Computed values

Ba4PdAg3 (Pmm2), Pt substituting for Pd, 1 in 4
functional: HSE
substitution energy: -0.3 eV

Co8W (No. 139), (001) facet, 5.2 Å film
functional: MACE-MPA-0 (machine-learned potential)
surface energy per unit area: 2.8 J/m²

Ni4Zr3Si2 (No. 157), neutral Zr monovacancy (V(Zr)), 27-atom cell, from the pure elements
functional: r²SCAN
formation energy: 3.8 eV

Hg2Cd4Se3Te3 (No. 156)
functional: HSE
calculated largest spacing between adjacent energy levels near the Fermi level: 0.363 eV
calculated occupied-unoccupied gap: 0.363 eV